Calculated properties

Task: estimate the PBEsol ΔSCF on r²SCAN+rVV10 geometries result for a C atom (in C8H20HfN2; bonded to 2 H, N and C; one of 4 alike) of the adsorbed product of the step O-H* + O-Hf(NEt2)3* → (O)2Hf(NEt2)2* + HNEt2 (earlier: Hf(NEt2)4 binds at O-H and loses NEt2 as HNEt2) on amorphous SiO<sub>2</sub> bearing 4.1 OH groups per square nanometer (0.69 nm⁻² coverage) (remark: not checked against measurements; one small patch, and a learned potential made the glass; the surface is metastable, as it has a lower form; the product may have lower forms).
Answer: core-level C 1s binding-energy shift (relative to C bonded to 2 H, N and C in gaseous Hf(NEt2)4) -0.07 eV